compound	symmetry	functional	result
SiSr$_2$Zn$_2$	C2/m	r2SCAN meta-GGA	(ρλ)_max (worst transport axis) 57.4 ×10⁻¹⁶ Ω m²
PrMo6S8	R-3	r2SCAN meta-GGA	(ρλ)_max (worst transport axis) 86.5 ×10⁻¹⁶ Ω m²
Au$_2$La$_6$Ru	P2$_1$/c	r2SCAN meta-GGA	(ρλ)_max (worst transport axis) 41.3 ×10⁻¹⁶ Ω m²
Ba4SrGaAl5	P-6m2	r2SCAN meta-GGA	(ρλ)_max (worst transport axis) 69.7 ×10⁻¹⁶ Ω m²
La$_3$Mg$_2$Zn$_7$	R$\bar{3}$m	r2SCAN meta-GGA	(ρλ)_max (worst transport axis) 17.2 ×10⁻¹⁶ Ω m²
AuMnPd$_4$	Cmmm	r2SCAN meta-GGA	(ρλ)_max (worst transport axis) 12.0 ×10⁻¹⁶ Ω m²
CoFeIr	I4mm	r2SCAN meta-GGA	(ρλ)_max (worst transport axis) 12.7 ×10⁻¹⁶ Ω m²; transport spin polarization P$_t$ 49 %
CGeNTi$_3$	P$\bar{3}$m1	r2SCAN meta-GGA	(ρλ)_max (worst transport axis) 31.3 ×10⁻¹⁶ Ω m²